Relaxed structures from a DFT study of these cases:
- a 2-atom Bi cluster on monolayer WS2
- a single Bi adatom on monolayer WS2
- a 3-atom Bi cluster on monolayer WS2
- a 4-atom Bi cluster on monolayer WS2
- a 5-atom Bi cluster on monolayer WS2
- a 6-atom Bi cluster on monolayer WS2

They can include metastable forms and reference structures, such as a clean host or a free molecule. Learned potentials proposed many of the starting structures, and made any amorphous part.

A slab (BiS32W16, net moment 3 μB), relaxed in r2SCAN+rVV10:
49
Lattice="12.6804 0 0 6.3402 10.9816 0 0 0 21.6" pbc="T T F"
S 1.587 0.914 1.998
S 4.754 0.914 2.001
S 7.926 0.915 2.002
S 11.093 0.914 1.998
S 3.171 3.659 1.998
S 6.34 3.662 2.001
S 9.509 3.66 1.997
S 12.681 3.662 1.998
S 4.756 6.406 1.999
S 7.923 6.406 1.998
S 11.097 6.407 1.998
S 14.264 6.406 1.998
S 6.34 9.15 1.998
S 9.51 9.152 2.001
S 12.68 9.151 2.001
S 15.851 9.152 2.001
W 0 0.001 3.558
W 3.17 0 3.565
W 6.34 0 3.564
W 9.511 0 3.565
W 1.585 2.745 3.561
W 4.755 2.746 3.563
W 7.926 2.746 3.564
W 11.096 2.745 3.559
W 3.169 5.49 3.559
W 6.34 5.492 3.565
W 9.511 5.49 3.558
W 12.68 5.491 3.562
W 4.756 8.236 3.564
W 7.924 8.236 3.563
W 11.095 8.236 3.564
W 14.266 8.236 3.563
S 1.583 0.916 5.126
S 4.755 0.916 5.127
S 7.925 0.916 5.127
S 11.098 0.917 5.125
S 3.169 3.661 5.125
S 6.34 3.661 5.128
S 9.513 3.661 5.124
S 12.68 3.659 5.123
S 4.753 6.405 5.125
S 7.928 6.405 5.125
S 11.095 6.404 5.125
S 14.266 6.405 5.125
S 9.509 9.15 5.128
S 15.851 9.15 5.129
S 6.341 9.153 5.124
S 12.681 9.151 5.127
Bi 6.339 7.32 8.252

A slab (BiS32W16, net moment 3 μB), relaxed in r2SCAN+rVV10:
49
Lattice="12.6804 0 0 6.3402 10.9816 0 0 0 21.6" pbc="T T F"
S 1.585 0.916 2.002
S 4.755 0.916 2.001
S 7.925 0.915 2
S 11.096 0.915 2.001
S 3.17 3.661 2.001
S 6.34 3.661 2
S 9.511 3.661 2.001
S 12.681 3.661 2.001
S 4.756 6.405 2.001
S 7.925 6.406 2.001
S 11.095 6.406 2.001
S 14.266 6.406 2.001
S 6.341 9.152 2.001
S 9.511 9.151 2.001
S 12.681 9.152 2.002
S 15.851 9.151 2.001
W -0.001 0 3.563
W 3.169 0 3.563
W 6.34 0 3.563
W 9.51 -0.001 3.561
W 1.584 2.745 3.563
W 4.754 2.745 3.562
W 7.925 2.745 3.56
W 11.095 2.745 3.562
W 3.169 5.49 3.562
W 6.339 5.49 3.563
W 9.51 5.49 3.562
W 12.68 5.49 3.563
W 4.754 8.236 3.562
W 7.924 8.236 3.562
W 11.095 8.236 3.563
W 14.265 8.236 3.563
S 1.585 0.915 5.124
S 4.755 0.915 5.124
S 7.927 0.916 5.123
S 11.095 0.915 5.124
S 3.17 3.661 5.125
S 6.342 3.659 5.122
S 9.51 3.66 5.124
S 12.68 3.661 5.124
S 4.755 6.407 5.123
S 7.926 6.407 5.123
S 11.096 6.406 5.124
S 14.265 6.406 5.124
S 6.34 9.151 5.125
S 9.511 9.152 5.124
S 12.681 9.152 5.124
S 15.851 9.152 5.123
Bi 6.339 5.495 8.33

A slab (BiS32W16, net moment 3 μB), relaxed in PBEsol:
49
Lattice="12.5852 0 0 6.2926 10.8991 0 0 0 21.4378" pbc="T T F"
S 1.574 0.908 1.966
S 4.72 0.908 1.971
S 7.865 0.908 1.971
S 11.012 0.908 1.967
S 3.147 3.633 1.967
S 6.293 3.634 1.97
S 9.438 3.633 1.967
S 12.585 3.633 1.966
S 4.721 6.359 1.968
S 7.864 6.359 1.968
S 11.012 6.359 1.966
S 14.159 6.359 1.967
S 6.293 9.08 1.968
S 9.438 9.082 1.97
S 12.585 9.083 1.971
S 15.732 9.082 1.97
W 0 0.001 3.531
W 3.145 0 3.536
W 6.293 0 3.538
W 9.44 0 3.536
W 1.573 2.725 3.533
W 4.719 2.726 3.537
W 7.867 2.726 3.536
W 11.012 2.725 3.533
W 3.146 5.449 3.532
W 9.44 5.449 3.531
W 12.585 5.449 3.533
W 6.293 5.452 3.537
W 4.721 8.173 3.538
W 7.864 8.173 3.538
W 11.011 8.173 3.537
W 14.159 8.173 3.537
S 1.572 0.91 5.101
S 4.718 0.909 5.103
S 7.867 0.909 5.103
S 11.013 0.91 5.101
S 3.144 3.633 5.102
S 6.293 3.634 5.105
S 9.441 3.634 5.102
S 12.585 3.633 5.099
S 4.723 6.359 5.107
S 7.863 6.359 5.107
S 11.013 6.356 5.101
S 14.157 6.356 5.102
S 6.292 9.079 5.108
S 9.439 9.083 5.105
S 12.585 9.081 5.103
S 15.732 9.083 5.105
Bi 6.293 7.267 7.912

A slab (BiS32W16, net moment 3 μB), relaxed in rev-vdW-DF2:
49
Lattice="12.6932 0 0 6.3466 10.9926 0 0 0 21.6218" pbc="T T F"
S 1.586 0.917 1.989
S 4.763 0.917 1.993
S 7.93 0.916 1.992
S 11.107 0.919 1.989
S 3.174 3.663 1.99
S 6.346 3.663 1.992
S 9.521 3.662 1.991
S 12.691 3.662 1.99
S 4.761 6.414 1.989
S 7.934 6.415 1.99
S 11.106 6.414 1.989
S 14.28 6.415 1.989
S 6.348 9.158 1.991
S 9.518 9.158 1.992
S 12.694 9.162 1.994
S 15.867 9.157 1.992
W 0 0.001 3.562
W 3.172 0 3.564
W 6.346 0 3.57
W 9.521 0 3.563
W 1.587 2.748 3.565
W 4.759 2.749 3.568
W 7.934 2.749 3.567
W 11.107 2.748 3.568
W 3.172 5.496 3.561
W 6.347 5.498 3.565
W 9.521 5.495 3.562
W 12.693 5.496 3.562
W 4.761 8.244 3.568
W 7.932 8.244 3.57
W 11.106 8.244 3.567
W 14.28 8.244 3.569
S 1.587 0.916 5.14
S 4.757 0.916 5.142
S 7.937 0.916 5.142
S 11.106 0.914 5.141
S 3.171 3.666 5.141
S 6.347 3.667 5.143
S 9.52 3.666 5.142
S 12.695 3.667 5.139
S 4.76 6.411 5.14
S 7.933 6.41 5.141
S 11.108 6.41 5.14
S 14.279 6.409 5.14
S 6.346 9.162 5.142
S 9.521 9.163 5.143
S 12.693 9.159 5.143
S 15.868 9.163 5.143
Bi 6.346 7.328 8.123

A slab (Bi2S32W16), relaxed in r2SCAN+rVV10:
50
Lattice="12.6804 0 0 6.3402 10.9816 0 0 0 21.6" pbc="T T F"
S 1.586 0.918 1.999
S 4.756 0.916 2.001
S 7.926 0.915 2.002
S 11.095 0.917 2
S 3.17 3.661 2.002
S 6.34 3.66 2.001
S 9.511 3.66 2.001
S 12.681 3.661 2.002
S 4.754 6.405 1.999
S 7.926 6.408 2
S 11.097 6.406 2.001
S 14.266 6.406 2.002
S 6.343 9.15 1.999
S 9.509 9.15 2
S 12.681 9.151 2.001
S 15.85 9.151 2.001
W 0.001 0.001 3.558
W 3.169 0 3.559
W 6.339 -0.001 3.563
W 9.51 0 3.563
W 1.584 2.746 3.564
W 4.754 2.745 3.564
W 7.924 2.745 3.563
W 11.095 2.746 3.564
W 3.169 5.49 3.564
W 6.339 5.49 3.559
W 9.51 5.49 3.561
W 12.681 5.49 3.564
W 4.754 8.234 3.559
W 7.926 8.235 3.567
W 11.095 8.236 3.562
W 14.265 8.236 3.564
S 1.585 0.914 5.124
S 4.754 0.914 5.124
S 7.926 0.915 5.124
S 11.097 0.914 5.124
S 3.17 3.661 5.125
S 6.341 3.662 5.124
S 9.51 3.662 5.126
S 12.681 3.661 5.126
S 4.757 6.407 5.125
S 7.925 6.401 5.123
S 11.095 6.406 5.126
S 14.266 6.406 5.126
S 6.337 9.154 5.117
S 9.514 9.154 5.124
S 12.68 9.152 5.126
S 15.853 9.151 5.125
Bi 8.983 7.621 8.468
Bi 6.659 8.908 8.682

A slab (Bi2S32W16), relaxed in r2SCAN+rVV10:
50
Lattice="12.6804 0 0 6.3402 10.9816 0 0 0 21.6" pbc="T T F"
S 1.586 0.917 2
S 4.754 0.913 1.997
S 7.926 0.917 1.999
S 11.094 0.916 2
S 3.168 3.66 1.997
S 6.343 3.66 1.997
S 9.51 3.66 2
S 12.682 3.662 2.002
S 4.754 6.407 1.999
S 7.926 6.407 1.998
S 11.096 6.407 1.999
S 14.264 6.404 1.999
S 6.339 9.15 2.001
S 12.679 9.149 1.999
S 9.511 9.15 2
S 15.851 9.151 2.001
W 0 0.001 3.561
W 3.171 0 3.563
W 6.341 0.001 3.559
W 9.51 0.001 3.563
W 1.588 2.746 3.564
W 4.757 2.745 3.558
W 7.925 2.745 3.563
W 11.096 2.746 3.563
W 3.171 5.488 3.56
W 6.341 5.49 3.56
W 9.51 5.491 3.561
W 12.679 5.491 3.567
W 4.755 8.236 3.565
W 7.926 8.236 3.563
W 11.095 8.237 3.564
W 14.265 8.237 3.561
S 1.585 0.913 5.126
S 4.757 0.917 5.124
S 7.923 0.914 5.126
S 11.096 0.915 5.127
S 3.175 3.659 5.126
S 6.338 3.66 5.124
S 9.51 3.661 5.128
S 12.68 3.658 5.128
S 4.756 6.403 5.125
S 7.924 6.404 5.126
S 11.09 6.407 5.124
S 14.269 6.407 5.12
S 6.341 9.153 5.125
S 9.509 9.152 5.127
S 12.682 9.154 5.127
S 15.849 9.152 5.127
Bi 11.649 4.84 8.505
Bi 13.593 6.666 8.638

A slab (Bi2S32W16), relaxed in r2SCAN+rVV10:
50
Lattice="12.6804 0 0 6.3402 10.9816 0 0 0 21.6" pbc="T T F"
S 1.584 0.915 1.999
S 4.755 0.919 1.999
S 7.927 0.916 2.001
S 11.095 0.917 2.002
S 3.175 3.656 1.998
S 6.337 3.657 2.002
S 9.511 3.659 2.003
S 12.678 3.66 2.001
S 4.756 6.41 1.995
S 7.927 6.406 2
S 11.095 6.404 2.001
S 14.263 6.407 1.997
S 6.34 9.152 2
S 9.509 9.15 1.999
S 12.681 9.15 1.998
S 15.851 9.152 2
W 0 0 3.562
W 3.171 -0.001 3.56
W 9.511 0 3.563
W 1.585 2.745 3.56
W 4.755 2.743 3.57
W 7.925 2.745 3.564
W 11.096 2.745 3.567
W 3.172 5.493 3.554
W 6.338 5.492 3.558
W 9.51 5.49 3.565
W 12.681 5.491 3.564
W 4.755 8.237 3.563
W 7.925 8.237 3.563
W 11.096 8.237 3.562
W 14.266 8.237 3.562
W 12.681 10.98 3.559
S 1.586 0.916 5.126
S 4.756 0.906 5.123
S 7.924 0.914 5.128
S 11.096 0.913 5.128
S 3.166 3.667 5.119
S 6.343 3.665 5.127
S 9.509 3.661 5.129
S 12.683 3.661 5.128
S 4.754 6.405 5.123
S 7.922 6.405 5.125
S 11.096 6.407 5.126
S 14.269 6.406 5.123
S 6.34 9.152 5.126
S 9.511 9.152 5.125
S 12.681 9.152 5.125
S 15.85 9.152 5.125
Bi 3.167 2.56 8.483
Bi 5.828 2.385 8.669

A slab (Bi2S32W16), relaxed in r2SCAN+rVV10:
50
Lattice="12.6804 0 0 6.3402 10.9816 0 0 0 21.6" pbc="T T F"
S 1.586 0.914 1.998
S 4.755 0.915 2
S 7.925 0.915 2
S 11.095 0.918 2
S 3.171 3.66 1.999
S 6.341 3.66 2
S 9.512 3.659 2.001
S 12.678 3.659 2
S 4.756 6.406 2.001
S 7.925 6.406 2
S 11.094 6.407 1.999
S 14.266 6.407 1.999
S 6.341 9.151 1.999
S 9.511 9.151 2
S 12.68 9.151 2
S 15.851 9.152 2
W 0.002 -0.001 3.56
W 3.171 -0.001 3.562
W 6.339 -0.001 3.562
W 9.51 0 3.562
W 1.586 2.743 3.56
W 4.756 2.745 3.563
W 7.925 2.745 3.563
W 11.095 2.745 3.568
W 3.17 5.49 3.563
W 6.341 5.49 3.563
W 9.511 5.491 3.561
W 12.679 5.493 3.559
W 4.756 8.237 3.563
W 7.926 8.236 3.563
W 11.095 8.237 3.562
W 14.265 8.237 3.563
S 1.586 0.915 5.125
S 4.755 0.914 5.126
S 7.924 0.914 5.127
S 11.097 0.91 5.124
S 3.169 3.659 5.124
S 6.34 3.66 5.127
S 9.506 3.662 5.127
S 12.684 3.663 5.12
S 4.755 6.406 5.125
S 7.926 6.406 5.126
S 11.095 6.407 5.125
S 14.264 6.406 5.123
S 6.341 9.152 5.125
S 9.51 9.152 5.125
S 12.68 9.152 5.126
S 15.851 9.152 5.126
Bi 10.046 2.052 8.4
Bi 12.341 3.374 8.767

A slab (Bi2S32W16), relaxed in r2SCAN+rVV10:
50
Lattice="12.6804 0 0 6.3402 10.9816 0 0 0 21.6" pbc="T T F"
S 1.584 0.915 2.003
S 4.754 0.915 2.001
S 7.924 0.915 1.998
S 11.098 0.916 2
S 3.169 3.66 2.001
S 6.34 3.659 1.997
S 9.511 3.66 1.999
S 12.681 3.66 2.001
S 4.755 6.409 1.999
S 7.927 6.407 1.998
S 11.096 6.406 2
S 14.265 6.405 1.999
S 15.852 9.149 1.999
S 6.337 9.152 2.002
S 9.51 9.152 2.001
S 12.68 9.151 1.999
W 0 0 3.565
W 3.17 0 3.565
W 6.34 0 3.562
W 9.51 0.001 3.558
W 1.584 2.746 3.565
W 4.756 2.746 3.563
W 7.926 2.745 3.561
W 11.096 2.745 3.563
W 3.17 5.491 3.561
W 6.343 5.49 3.557
W 9.511 5.49 3.562
W 12.681 5.49 3.563
W 4.754 8.237 3.567
W 7.925 8.235 3.562
W 11.095 8.236 3.563
W 14.264 8.236 3.56
S 1.585 0.916 5.128
S 4.756 0.915 5.126
S 7.926 0.915 5.124
S 11.093 0.914 5.128
S 3.171 3.661 5.127
S 6.341 3.662 5.124
S 9.509 3.661 5.125
S 12.68 3.661 5.127
S 4.758 6.401 5.117
S 7.925 6.404 5.125
S 11.096 6.405 5.125
S 14.267 6.406 5.127
S 9.51 9.149 5.126
S 6.342 9.152 5.13
S 12.68 9.152 5.126
S 15.845 9.156 5.119
Bi 3.979 6.724 8.567
Bi 17.271 9.326 8.564

A slab (Bi2S32W16), relaxed in PBEsol:
50
Lattice="12.5852 0 0 6.2926 10.8991 0 0 0 21.4378" pbc="T T F"
S 1.572 0.91 1.968
S 4.721 0.908 1.966
S 7.866 0.907 1.967
S 11.012 0.911 1.97
S 3.147 3.633 1.967
S 6.293 3.632 1.966
S 9.442 3.632 1.97
S 12.584 3.641 1.976
S 4.718 6.357 1.967
S 7.866 6.357 1.965
S 11.018 6.354 1.971
S 14.151 6.355 1.974
S 6.292 9.084 1.967
S 9.441 9.082 1.966
S 12.586 9.082 1.969
S 15.729 9.083 1.969
W 0 0.001 3.535
W 3.147 0.001 3.533
W 6.293 0.001 3.534
W 9.439 0.001 3.536
W 1.575 2.726 3.535
W 4.721 2.724 3.533
W 7.865 2.724 3.533
W 11.012 2.725 3.54
W 3.146 5.447 3.533
W 6.293 5.449 3.532
W 9.438 5.45 3.533
W 4.719 8.174 3.533
W 7.866 8.174 3.532
W 11.011 8.174 3.534
W 14.157 8.175 3.537
W 12.583 5.451 3.553
S 1.575 0.908 5.101
S 4.72 0.908 5.1
S 7.865 0.909 5.101
S 11.012 0.906 5.104
S 3.149 3.631 5.102
S 6.293 3.633 5.1
S 9.437 3.634 5.105
S 12.586 3.626 5.112
S 4.72 6.357 5.099
S 7.864 6.359 5.1
S 11.001 6.361 5.107
S 14.166 6.362 5.107
S 6.294 9.081 5.099
S 9.438 9.084 5.1
S 12.584 9.084 5.104
S 15.734 9.082 5.102
Bi 11.599 4.759 8.331
Bi 13.528 6.558 8.489

A slab (Bi2S32W16), relaxed in rev-vdW-DF2:
50
Lattice="12.6932 0 0 6.3466 10.9926 0 0 0 21.6218" pbc="T T F"
S 1.583 0.911 1.99
S 4.763 0.918 1.993
S 7.933 0.911 1.991
S 11.109 0.916 1.996
S 3.181 3.661 1.987
S 6.342 3.665 1.992
S 9.524 3.662 1.99
S 12.688 3.673 1.994
S 4.763 6.41 1.989
S 7.93 6.412 1.989
S 11.113 6.406 1.988
S 14.271 6.411 1.993
S 6.348 9.166 1.992
S 9.517 9.163 1.987
S 12.697 9.165 1.99
S 15.864 9.162 1.991
W 0 0.001 3.573
W 3.174 0 3.565
W 6.347 0.001 3.57
W 9.52 0.001 3.569
W 1.589 2.749 3.557
W 4.761 2.748 3.571
W 7.933 2.747 3.561
W 11.107 2.749 3.57
W 3.174 5.494 3.558
W 6.347 5.496 3.569
W 9.519 5.496 3.56
W 12.691 5.497 3.58
W 4.76 8.244 3.562
W 7.934 8.244 3.565
W 11.106 8.245 3.557
W 14.279 8.245 3.566
S 1.591 0.923 5.141
S 4.758 0.914 5.144
S 7.934 0.92 5.142
S 11.105 0.917 5.147
S 3.168 3.666 5.14
S 6.352 3.662 5.142
S 9.515 3.665 5.141
S 12.699 3.655 5.145
S 4.756 6.413 5.139
S 7.936 6.413 5.142
S 11.094 6.42 5.138
S 14.289 6.414 5.139
S 6.346 9.155 5.141
S 9.524 9.159 5.139
S 12.69 9.157 5.142
S 15.869 9.158 5.142
Bi 11.681 4.829 8.458
Bi 13.625 6.65 8.597

A slab (Bi3S32W16, net moment 1 μB), relaxed in r2SCAN+rVV10:
51
Lattice="12.6804 0 0 6.3402 10.9816 0 0 0 21.6" pbc="T T F"
S 1.586 0.916 2.006
S 4.754 0.916 2.004
S 7.925 0.916 2.002
S 11.097 0.916 2.003
S 3.171 3.659 2.005
S 6.339 3.66 2.004
S 9.51 3.656 2
S 12.682 3.659 2.003
S 4.755 6.405 2.002
S 7.921 6.407 2
S 11.096 6.406 1.997
S 14.268 6.4 1.993
S 6.342 9.152 2.004
S 9.51 9.154 2.002
S 12.677 9.157 1.992
S 15.857 9.155 1.996
W 14.263 8.235 3.545
W 0 0 3.566
W 3.17 0 3.567
W 6.338 0 3.563
W 9.509 0.001 3.563
W 1.585 2.745 3.567
W 4.755 2.745 3.566
W 7.923 2.745 3.565
W 11.094 2.746 3.564
W 3.169 5.489 3.563
W 6.339 5.489 3.565
W 9.503 5.487 3.555
W 12.684 5.49 3.56
W 4.755 8.235 3.564
W 7.925 8.235 3.564
W 11.096 8.24 3.559
S 1.585 0.915 5.13
S 4.756 0.914 5.13
S 7.927 0.915 5.127
S 11.095 0.916 5.126
S 3.169 3.662 5.131
S 6.34 3.661 5.127
S 9.51 3.662 5.125
S 12.681 3.663 5.13
S 4.755 6.407 5.127
S 7.927 6.405 5.126
S 11.091 6.403 5.107
S 14.267 6.413 5.114
S 12.687 9.149 5.114
S 15.846 9.149 5.119
S 6.341 9.151 5.126
S 9.513 9.151 5.13
Bi 10.838 6.219 8.504
Bi 13.702 6.13 8.591
Bi 12.209 8.736 8.598

A slab (Bi3S32W16, net moment 1 μB), relaxed in r2SCAN+rVV10:
51
Lattice="12.6804 0 0 6.3402 10.9816 0 0 0 21.6" pbc="T T F"
S 1.585 0.914 2.001
S 4.753 0.915 2
S 7.925 0.915 1.997
S 11.097 0.912 1.997
S 3.17 3.662 1.999
S 6.339 3.661 1.998
S 9.507 3.662 1.993
S 12.683 3.662 1.995
S 4.754 6.406 2.003
S 7.926 6.405 2.002
S 11.095 6.404 2.002
S 14.266 6.404 1.998
S 6.34 9.152 2.004
S 9.509 9.152 2.001
S 12.681 9.152 1.997
S 15.852 9.151 2
W 3.17 0 3.565
W 6.34 0.001 3.561
W 9.51 0.001 3.561
W 12.681 0.003 3.566
W 1.587 2.745 3.56
W 4.755 2.746 3.561
W 7.925 2.745 3.558
W 11.092 2.746 3.553
W 3.169 5.491 3.565
W 6.34 5.49 3.564
W 9.509 5.486 3.563
W 12.686 5.49 3.565
W 4.755 8.237 3.566
W 7.927 8.236 3.565
W 11.097 8.24 3.56
W 14.266 8.236 3.559
S 1.586 0.918 5.13
S 4.757 0.916 5.125
S 7.925 0.916 5.124
S 11.093 0.922 5.126
S 3.169 3.659 5.129
S 6.341 3.658 5.125
S 9.511 3.654 5.123
S 12.679 3.654 5.122
S 4.755 6.405 5.129
S 7.925 6.404 5.129
S 11.095 6.408 5.119
S 14.267 6.408 5.128
S 6.34 9.152 5.128
S 9.512 9.151 5.128
S 12.681 9.153 5.126
S 15.848 9.153 5.126
Bi 14.014 4.682 8.383
Bi 11.369 3.28 8.493
Bi 11.559 6.152 8.507

A slab (Bi3S32W16, net moment 1 μB), relaxed in r2SCAN+rVV10:
51
Lattice="12.6804 0 0 6.3402 10.9816 0 0 0 21.6" pbc="T T F"
S 1.588 0.916 1.999
S 4.754 0.916 2
S 7.926 0.917 1.991
S 11.095 0.916 1.996
S 3.171 3.661 2.005
S 6.34 3.66 2.005
S 9.508 3.662 1.999
S 12.682 3.663 2.001
S 4.756 6.405 2.005
S 7.924 6.406 2.003
S 11.095 6.405 2.002
S 14.265 6.405 2.002
S 6.341 9.148 1.999
S 12.679 9.15 1.997
S 9.51 9.151 2.002
S 15.852 9.151 1.992
W 3.17 -0.001 3.564
W 6.341 -0.001 3.556
W 1.584 2.745 3.565
W 4.756 2.744 3.567
W 7.926 2.743 3.564
W 11.093 2.75 3.558
W 3.17 5.492 3.567
W 6.341 5.491 3.567
W 9.509 5.491 3.564
W 12.679 5.491 3.565
W 7.925 8.235 3.564
W 11.094 8.235 3.564
W 14.267 8.238 3.558
W 17.434 8.238 3.562
W 6.344 10.978 3.557
W 15.846 10.978 3.556
S 1.584 0.914 5.126
S 4.758 0.912 5.126
S 7.921 0.912 5.117
S 11.1 0.917 5.108
S 3.17 3.66 5.128
S 6.342 3.658 5.131
S 9.511 3.66 5.128
S 12.679 3.66 5.127
S 4.755 6.409 5.13
S 7.927 6.407 5.129
S 11.095 6.407 5.127
S 14.265 6.41 5.127
S 6.34 9.153 5.127
S 9.51 9.151 5.127
S 12.682 9.153 5.126
S 15.849 9.15 5.12
Bi 10.882 1.086 8.469
Bi 8.026 1.319 8.56
Bi 15.734 9.627 8.68

A slab (Bi3S32W16, net moment 1 μB), relaxed in r2SCAN+rVV10:
51
Lattice="12.6804 0 0 6.3402 10.9816 0 0 0 21.6" pbc="T T F"
S 1.584 0.913 1.997
S 4.757 0.917 2.001
S 7.924 0.915 2
S 11.096 0.915 2
S 3.172 3.66 1.999
S 6.34 3.659 1.999
S 9.51 3.659 1.998
S 12.678 3.661 1.998
S 4.754 6.407 1.998
S 7.925 6.405 1.997
S 11.096 6.407 2
S 14.266 6.406 2.001
S 6.338 9.152 1.998
S 9.512 9.151 1.999
S 12.68 9.152 2.002
S 15.851 9.15 2
W 0 0 3.563
W 3.17 0.001 3.562
W 6.34 0.001 3.565
W 9.511 0 3.562
W 4.757 2.746 3.564
W 7.926 2.746 3.562
W 11.095 2.746 3.563
W 14.263 2.744 3.558
W 3.171 5.492 3.563
W 6.339 5.49 3.562
W 9.511 5.49 3.56
W 12.681 5.49 3.563
W 4.756 8.236 3.562
W 7.925 8.238 3.558
W 11.095 8.236 3.564
W 14.266 8.236 3.564
S 1.585 0.915 5.125
S 4.754 0.916 5.129
S 7.926 0.916 5.127
S 11.095 0.915 5.126
S 3.165 3.658 5.121
S 6.343 3.661 5.128
S 9.51 3.662 5.127
S 12.681 3.659 5.125
S 4.756 6.407 5.127
S 7.926 6.407 5.118
S 11.095 6.404 5.126
S 14.266 6.405 5.128
S 6.342 9.151 5.126
S 9.508 9.152 5.125
S 12.681 9.151 5.128
S 15.851 9.152 5.127
Bi 4.578 4.389 8.394
Bi 7.234 5.8 8.604
Bi 5.92 4.718 10.914

A slab (Bi3S32W16, net moment 1 μB), relaxed in PBEsol:
51
Lattice="12.5852 0 0 6.2926 10.8991 0 0 0 21.4378" pbc="T T F"
S 1.573 0.907 1.967
S 4.718 0.909 1.967
S 7.866 0.908 1.965
S 11.013 0.907 1.964
S 3.146 3.635 1.967
S 6.291 3.634 1.966
S 9.436 3.636 1.961
S 12.586 3.64 1.967
S 4.719 6.357 1.97
S 7.868 6.356 1.973
S 11.015 6.354 1.978
S 14.155 6.355 1.968
S 6.293 9.082 1.972
S 9.439 9.082 1.969
S 12.585 9.082 1.966
S 15.732 9.083 1.968
W 3.146 0 3.535
W 6.292 0.001 3.532
W 9.439 0.003 3.533
W 12.585 0.003 3.536
W 1.575 2.724 3.532
W 4.719 2.725 3.533
W 7.865 2.724 3.53
W 11.007 2.726 3.525
W 6.292 5.448 3.537
W 9.437 5.441 3.539
W 12.592 5.449 3.547
W 15.729 5.449 3.537
W 7.867 8.174 3.539
W 11.014 8.18 3.535
W 14.159 8.174 3.532
W 17.303 8.175 3.537
S 1.574 0.909 5.103
S 4.721 0.909 5.101
S 7.865 0.909 5.1
S 11.011 0.917 5.103
S 3.143 3.632 5.107
S 6.293 3.629 5.101
S 9.441 3.623 5.105
S 12.584 3.622 5.106
S 4.719 6.357 5.105
S 7.864 6.355 5.105
S 11.008 6.363 5.104
S 14.166 6.359 5.11
S 6.291 9.084 5.102
S 9.439 9.085 5.105
S 12.587 9.087 5.103
S 15.73 9.085 5.101
Bi 13.97 4.73 8.179
Bi 11.373 3.28 8.283
Bi 11.504 6.152 8.325

A slab (Bi3S32W16, net moment 1 μB), relaxed in rev-vdW-DF2:
51
Lattice="12.6932 0 0 6.3466 10.9926 0 0 0 21.6218" pbc="T T F"
S 1.587 0.914 1.99
S 4.759 0.916 1.99
S 7.933 0.916 1.989
S 11.107 0.914 1.986
S 3.174 3.666 1.988
S 6.346 3.666 1.99
S 9.517 3.666 1.982
S 12.695 3.668 1.986
S 4.76 6.412 1.994
S 7.934 6.412 1.995
S 11.108 6.41 1.996
S 14.279 6.41 1.989
S 6.347 9.16 1.995
S 9.519 9.161 1.992
S 12.694 9.162 1.988
S 15.868 9.161 1.991
W 3.173 0 3.567
W 6.346 0.001 3.565
W 9.52 0.002 3.565
W 12.693 0.003 3.567
W 1.589 2.747 3.561
W 4.76 2.748 3.564
W 7.933 2.748 3.562
W 11.101 2.748 3.554
W 3.172 5.495 3.568
W 6.346 5.495 3.569
W 9.518 5.489 3.567
W 12.699 5.496 3.572
W 4.759 8.244 3.569
W 7.934 8.244 3.57
W 11.108 8.25 3.564
W 14.28 8.245 3.562
S 1.587 0.917 5.143
S 4.76 0.917 5.141
S 7.933 0.917 5.141
S 11.106 0.924 5.142
S 3.17 3.662 5.144
S 6.347 3.661 5.142
S 9.523 3.657 5.142
S 12.693 3.655 5.138
S 4.758 6.411 5.146
S 7.933 6.41 5.146
S 11.105 6.418 5.137
S 14.285 6.413 5.144
S 6.346 9.162 5.143
S 9.521 9.162 5.144
S 12.694 9.163 5.143
S 15.865 9.163 5.142
Bi 14.089 4.826 8.308
Bi 11.433 3.401 8.435
Bi 11.617 6.29 8.471

A slab (Bi3S32W16, net moment 1 μB), relaxed in PBEsol:
51
Lattice="12.5852 0 0 6.2926 10.8991 0 0 0 21.4378" pbc="T T F"
S 1.574 0.908 1.966
S 4.72 0.911 1.969
S 7.865 0.909 1.968
S 11.011 0.909 1.966
S 3.149 3.635 1.97
S 6.292 3.638 1.973
S 9.438 3.633 1.967
S 12.584 3.634 1.966
S 4.723 6.354 1.973
S 7.861 6.354 1.972
S 11.012 6.357 1.968
S 14.161 6.357 1.97
S 6.292 9.082 1.966
S 9.439 9.084 1.968
S 12.586 9.083 1.969
S 15.731 9.082 1.967
W 0 0 3.532
W 3.146 0.001 3.535
W 6.292 0.001 3.535
W 9.439 0 3.533
W 1.571 2.724 3.531
W 4.721 2.725 3.538
W 7.866 2.725 3.535
W 11.011 2.725 3.533
W 6.291 5.448 3.547
W 9.439 5.448 3.535
W 12.586 5.449 3.535
W 3.147 5.451 3.539
W 4.72 8.174 3.534
W 7.865 8.176 3.533
W 11.012 8.174 3.534
W 14.159 8.174 3.535
S 1.571 0.908 5.1
S 4.72 0.908 5.105
S 7.867 0.908 5.101
S 11.012 0.908 5.099
S 3.143 3.63 5.102
S 6.294 3.629 5.113
S 9.439 3.633 5.104
S 12.585 3.631 5.1
S 4.717 6.362 5.11
S 7.87 6.36 5.103
S 11.013 6.358 5.101
S 14.158 6.358 5.104
S 6.292 9.084 5.101
S 9.439 9.083 5.1
S 12.585 9.083 5.101
S 15.732 9.084 5.101
Bi 4.566 4.368 8.218
Bi 7.221 5.741 8.452
Bi 5.919 4.607 10.724
